DFT results

[B2GP-PLYP-D3(BJ)//ωB97X-D3(BJ)] dissociation of ScF3 into ScF2 and F in the gas phase (remark: not checked against measurements): bond cleavage energy at 0 K = 6.79 eV
[r²SCAN+rVV10 with PBEsol's Born charges and ε∞] a (110) superlattice of rock-salt SrO and BaO, 3 and 1 cation planes in turn, stress-free, space group Pmmm, pseudocubic axes a ≤ b, single domain at 0 K and fixed strain (remark: not checked against measurements): dielectric constant perpendicular to the layers from a finite difference between ±1 MV/cm = 23.7, change in cross-plane polarization from 0 to 1 MV/cm = 2.01 μC/cm², energy storage density at 1 MV/cm perpendicular to the layers = 1.00 J/cm³
[LDA] NaCl-type MgO–BeO superlattice with (110) orientation, alternating 1 and 1 cation planes, zero stress, space group P21 (remark: not checked against measurements; the rock-salt cell is probably only metastable): calculated electronic band gap = 4.96 eV
[r²SCAN] C substituting for Si at the coincidence interface of tetragonal MoSi2(110) with β-Si3N4(0001), Si replaced by a solute atom 1.4 Å from the interface, coverage one solute per 0.53 nm², 3 and 1 surface cells matched, relative rotation 29.9°, Si3N4 strained 3.1% and 2.8% (remark: not checked against measurements; an idealized interface, with no sites tried inside the Si3N4; the solute relaxes over 1 Å off that site): bulk-to-segregation-site energy difference for the solute, substitutional in bulk MoSi2 as reference (negative = exothermic segregation) = -2.59 eV
[r²SCAN] indium gallium oxide (amorphous, 3 In per 1 Ga), In atom (bonded to 6 O; 3.01 Å from the defect) at interstitial H (charge -1; as a hydroxyl; nearest metals Ga at 2.4 Å, Ga at 2.5 Å, In at 2.7 Å, Ga at 2.8 Å and In at 3.0 Å) (remark: not checked against measurements; a learned potential made the glass; it may ionize in a larger cell; metals trap two of the electrons, and in HSE06 such forms are almost never as stable as charge +1; includes a lasting rearrangement of the glass; without the cell's charged background, about 0.2 eV higher per unit of positive charge; with the core hole its sign may differ): initial-state In 1s core-level shift (CLS) from the mean In binding energy in the defect-free film = -0.21 eV, initial-state ΔBE(In 1s) vs. the same atom without the defect = -0.11 eV
[ωB97M-V/SMD//B3LYP-D4] aqueous cleavage of the Si-O bond of Si(CH3)(OH)2-OSiH3 (a cluster model of a low-k organosilicate) by water (helped by F⁻), explicit solvation by 3 further H2O, 1 mol dm⁻³ etchant, by an associative mechanism (remark: this method missed its lab check; a lower path may exist): maximum Gibbs energy rise from the reactants or any minimum to a later transition state at 25 °C = 101.7 kJ mol⁻¹, common logarithm of the transition-state theory (TST) rate per bond per second in 1 molar etchant at 25 °C = -5.0, log10 of the bimolecular Eyring rate constant per bond (L mol⁻¹ s⁻¹, 25 °C, dilute limit) = -5.0
[PBEsol ΔSCF on r²SCAN+rVV10 geometries] hydrogen-passivated Si(100)-2×1 surface with a single H on every dimer atom, C atom (in C5H13AlO; bonded to 3 H and Al; one of 2 alike) of reacted AlMe2(OiPr) (inserted into a surface Si-Si bond), adsorption density 0.85 nm⁻² (remark: its lab check passed, but had no case like this; other products may be lower): C 1s BE (vs. E_vac of the adsorbate-free surface, one-point calibration to experiment) = 287.98 eV
[r²SCAN+rVV10] 4H-SiC(0001) surface functionalized with one OH at each top-layer Si site, surface C atom (bonded to O and 3 Si; 2.2 Å below the adsorbate-free surface's top heavy atom) beside reacted F2 (split into F (on Si) and HF (with H from the slab, with no bond to the surface)), adsorption density 1.02 nm⁻² (remark: an idealized termination; other products may be lower): length of the C–O bond = 1.47 Å, shortest C–Si bond length = 1.85 Å, max. C-Si bond distance = 1.95 Å
[PBEsol] polar o-phase of Hf0.5Zr0.5O2 (space group Pca2_1) doped with Mo at 12.5% of cation sites and charge-balanced by vacancies on 6.25% of cation sites, stress-free, single Zr14Hf12Mo4O64 special quasirandom structure, lowest-barrier path found without constraints for polarization reversal in 32 formula units (remark: not checked against measurements): polarization switching barrier = 25.2 meV per formula unit
[LDA] 8-formula-unit SrTiO3 perovskite supercell with 1 Al substituted for Ti and 1 F for O, lowest-energy config. found, stress = 0, SG P1, pseudocubic a ≤ b ≤ c (remark: not checked against measurements; the cell is polar, so this may be a frozen ferroelectric's response; omits the quantum motion that keeps real SrTiO3 non-polar; includes local shifts around the defects): ionic contribution to the polarization based on formal charges = 7.0 μC/cm²
[optB88-vdW//r²SCAN+rVV10] β-Si3N4(0001) with mixed OH/NH termination (6.0 and 6.0 groups per nm², respectively), reaction O-[C3H9Si]* + MoCl5 → O-MoCl4* + [C3H9Si]Cl at a full inhibitor layer of (dimethylamino)trimethylsilane (bound by SiMe3(NMe2) + H* → SiC3H9* + C2H7N; 2.0 per nm²), less one molecule per cell,, simulation cell cross-section 1.50 nm² (remark: not checked against measurements; the slab has a lower form): reaction energy with the products still adsorbed, referenced to the separated reactants = -0.50 eV, reaction energy including product desorption, relative to the separated reactants = 0.12 eV
[transition-state theory on optB88-vdW//r²SCAN+rVV10] Cu(111) (clean surface), H2 adsorbed on a full inhibitor layer of 3-hexyne (bound by hexyne → C6H9* + ½ H2; 2.7 per nm²), 1.48 nm² supercell, gas pressure 10 Pa (remark: r2SCAN+rVV10 missed its lab check on layers' densities and losses): log10 θ_eq of the intact molecule at 250 °C, neglecting reactions = -8.3
[harmonic transition-state theory on rev-vdW-DF2] CH2C* → CHC* + H* on W(110) (remark: this method missed its lab check on barriers): log₁₀ of the forward rate constant k_f (s⁻¹) at 200 °C = 11.2, log₁₀ of the forward rate constant k_f (s⁻¹) at 300 °C = 11.5, log₁₀ of the forward rate constant k_f (s⁻¹) at 400 °C = 11.7, log₁₀(k_−1/s⁻¹), reverse step, per site with θ = 1 for each reacting adsorbate, T = 300 °C = 1.3
[transition-state theory on optB88-vdW//r²SCAN+rVV10] amorphous HfO2 with 6.7 OH per nm², reaction C3H9OSi* + H* → C3H10OSi at a full inhibitor layer of (diethylamino)trimethylsilane (bound by SiMe3(NEt2) + H* → SiC3H9* + C4H11N; 2.5 per nm²), 1.19 nm² cell (remark: r2SCAN+rVV10 missed its lab check on layers' densities and losses; one patch of a glass that a learned potential made; the loss may only thin the layer): log10 of the net turnover frequency in s⁻¹ at 150 °C, neglecting competing reactions = -4.2, log10 of the net turnover frequency in s⁻¹ at 250 °C, neglecting competing reactions = 0.3, log10 of the net turnover frequency in s⁻¹ at 350 °C, neglecting competing reactions = 3.3, log10 of the net turnover frequency in s⁻¹ at 450 °C, neglecting competing reactions = 5.4
[HSE06] V_O in amorphous Ga-Zn-O (Ga:Zn = 1:1 at. ratio), average over 6 sites with 1 Ga + 3 Zn around the O site, E_F at the CBM, relative to ½O2 (remark: a learned potential made the glass; not checked against measurements): energy required to form the defect in charge state 0 = 3.93 eV
[r²SCAN-D4/SMD//B3LYP-D4] the aqueous cleavage of the Ge-Si bond of GeH(GeH3)(SiH3)-SiH3 (a cluster model of SiGe) by HF, 3 further explicit waters, etchant at 1 mol/L, direct path with no adduct (remark: this method missed its lab check; ωB97M-V's barriers for Ge and SiGe are far above those from measured etch rates): maximum Gibbs energy rise from the reactants or any minimum to a later transition state at 25 °C = 175.3 kJ mol⁻¹, common logarithm of the transition-state theory (TST) rate per bond per second in 1 molar etchant at 25 °C = -17.9
[transition-state theory on rev-vdW-DF2//r²SCAN+rVV10] amorphous SiO2 surface bearing 4.1 OH groups per nm², MoOCl4 adsorbed on a full inhibitor layer of bis(dimethylamino)dimethylsilane (bound by SiMe2(NMe2)2 + H* → SiC4H12N* + C2H7N; 2.1 per nm²), simulation cell cross-section 1.45 nm² (remark: not checked against measurements; one patch of a glass that a learned potential made; the adsorbed precursor is ionized, so this holds only at about one per cell; the slab has a lower form; with estimated vibrations): Arrhenius desorption activation energy of the intact molecule at 400 °C = 0.67 eV, log10 of the molecular desorption rate constant in s⁻¹ at 250 °C = 10.1, log10 of the molecular desorption rate constant in s⁻¹ at 400 °C = 11.6, log10 of the molecular desorption rate constant in s⁻¹ at 550 °C = 12.5
[DD-r²SCAN] sapphire (Al2O3), molybdenum interstitial, ground-state structure at each charge state q (remark: not checked against measurements): defect relaxation volume in charge state +1 at E_F = E_VBM = 17.6 Å^3, relaxation volume for q = +1, E_F at the CBM = 25.6 Å^3
[TASK on r²SCAN geometries] In-substituted SiGe (F-43m, 3.7% In occupancy on the Ge site, 8.7×10²⁰ cm⁻³), periodically doped ordered alloy, neutral impurities, r2SCAN cell parameters from before doping, excluding SOC (remark: not checked against measurements): doping-induced shift of the lowest VBM-derived level = -0.679 eV, SW of the lowest VBM sublevel = 15 %, dopant-induced energy shift of the second-lowest-lying state split from the valence-band edge = 0.246 eV, VBM spectral weight (second split component from the bottom) = 84 %
[rev-vdW-DF2] reaction Mo(C6H6)(CO)3* → Mo(cyclo[CCHCHCHCHCH])(CO)3* + H* on Mo(110) (remark: it probably has a faster way to split): breaking C-H bond distance at the TS = 1.61 Å, imaginary frequency of the transition state (magnitude, rigid slab) = 1098 1/cm, transition-state net Bader charge of the adsorbate = -2.55 e, ZPE correction to the forward barrier = -0.28 eV
[ωB97X-D3(BJ)] gaseous SF4Cl⁻, singlet, anion of: chlorotetrafluorosulfur: stockholder (Hirshfeld) charge on S = 0.40 e, minimum Hirshfeld charge on a single F atom = -0.26 e, most positive stockholder (Hirshfeld) charge of any F atom = -0.11 e, stockholder (Hirshfeld) charge on Cl = -0.58 e
[r²SCAN-D4//PBE0-D3(BJ)] gas-phase reaction Zr(OiPr)4 + NH3 → Zr(NH2)(OiPr)3 + iPrOH (remark: not checked against measurements): enthalpy change of the reaction at 298 K = 80.2 kJ mol⁻¹
[r²SCAN+rVV10//rev-vdW-DF2] breakup of surface-bound TiBr4 into surface-bound TiBr3 and Br fragments on (021)-oriented, Si-terminated C49 TiSi2 (crystal axes chosen so that a < c < b) (remark: this method puts whole depositions too far uphill; the surface itself rearranges): reaction energy with each species adsorbed separately = -1.75 eV
[transition-state theory on PBEsol] isolated Ru adatom at the B-type step of Ru(0001), triangular microfacet, with every third step-edge site occupied by Ge (remark: the same calculation in r2SCAN+rVV10 missed its lab check on barriers; the adatom is metastable, as it's lower once it enters or rearranges the surface; functionals disagree on its spin; the added element's arrangement is assumed): hop-over (roll-over) step-descent rate per path at 25 °C = 7.9 s⁻¹, hop-over (roll-over) step-descent rate per path at 100 °C = 1600 s⁻¹, hop-over (roll-over) step-descent rate per path at 250 °C = 720000 s⁻¹, hop-over (roll-over) step-descent rate per path at 400 °C = 2.1e+07 s⁻¹